When Ta on Si's site in diamond cubic Si [Fd-3m] (charge -1, spin 1, about Td symmetry, nucleus: Si with 3 Si at 2.34 Å and 1 Ta at 2.49 Å, 2.49 Å from the atom with the most spin, mean of 4 alike) is calculated with PBEsol on HSE06 geometries, the Voronoi spin population of the atom is 0.060 electrons.